{"formula": "CoFe", "sg": "Cmmm", "case": "(100) surface, 7.0 Å film", "xc": "SevenNet-0 (machine-learned potential)", "surface energy [J/m2]": 2.64}